MoO$_{2}$Cl* → MoOCl* + O* on Mo(321) by rev-vdW-DF2 -> molybdenum-oxygen distance in the activated complex (bond being broken) 2.53 angstrom, magnitude of the imaginary frequency at the transition state in the rigid-slab approximation 92 cm-1, net Bader charge of the adsorbate at the transition state -2.01 e, zero-point energy correction to the forward activation energy -0.01 eV